Compound	System	Method	Remark	μ_Li (Hirshfeld) [μB]	net spin magnetization [μB]
single Li atom on freestanding pristine monolayer 1T-PtSe2	at its adsorption site	r2SCAN+rVV10	the spin state depends on the k-mesh	0.04	1
one Li atom adsorbed on 2% biaxially tensile-strained free-standing pristine monolayer 1H-MoS2	at its adsorption site	r2SCAN+rVV10	the spin state depends on the k-mesh	0.00	1
1T-ZrS2 monolayer, free-standing, with one top-side S point vacancy and one Li atom	adsorption geometry, approach from the underside	r2SCAN+rVV10	the spin state depends on the k-mesh	0.00	1